DFT results

TiNbW2Al12 (Pmmm, #47)
functional: r2SCAN meta-GGA
longest distance from Al to its first shell of neighbours: 2.867 Å

Mg12Ag2AlGa (Cmmm, #65), +0.5% biaxial strain in the (001) plane
functional: GGA-PBEsol
longest distance from Al to its first shell of neighbours: 3.227 Å
strain normal to the (001) plane: -0.720 %

Y4PtAl3 (Pmm2), -3% biaxial strain in the (010) plane
functional: r2SCAN meta-GGA
longest distance from Al to its first shell of neighbours: 3.023 Å
strain normal to the (010) plane: 2.563 %

La4Y3AlO12 (P-1), -2.4% biaxial strain in the (100) plane
functional: r2SCAN meta-GGA
longest distance from Al to its first shell of neighbours: 1.987 Å
strain normal to the (100) plane: 2.261 %

Ag2Al2S3Te (C2, #5), +1.6% uniaxial strain along [001]
functional: HSE06 hybrid DFT
longest distance from Al to its first shell of neighbours: 2.270 Å
mean transverse strain: -0.634 %

Al6N3P2As (Pmm2, #25), at 8 GPa
functional: r2SCAN meta-GGA
longest distance from Al to its first shell of neighbours: 2.338 Å
change in volume: -5.463 %

Al3Te2Se2 (C2/m, #12), +1.5% biaxial strain in the (100) plane
functional: r2SCAN meta-GGA
longest distance from Al to its first shell of neighbours: 2.978 Å
strain normal to the (100) plane: -0.781 %

andalusite (Al2SiO5), at 8 GPa
functional: r2SCAN meta-GGA
longest distance from Al to its first shell of neighbours: 2.007 Å
change in volume: -4.453 %

In2AlGaSe4 (P1), -1.6% biaxial strain in the (010) plane
functional: GGA-PBEsol
longest distance from Al to its first shell of neighbours: 2.429 Å
strain normal to the (010) plane: 1.361 %

C8H26Al2N4 (P-1, #2)
functional: r2SCAN+D3(BJ)
longest distance from Al to its first shell of neighbours: 1.589 Å

Ag2Cu3Al5 (Cm), -1.6% biaxial strain in the (100) plane
functional: r2SCAN meta-GGA
longest distance from Al to its first shell of neighbours: 3.254 Å
strain normal to the (100) plane: 1.189 %

ordered In0.4Al0.6N (C2/m, #12), -1% biaxial strain in the (001) plane
functional: r2SCAN meta-GGA
longest distance from Al to its first shell of neighbours: 2.316 Å
strain normal to the (001) plane: 0.897 %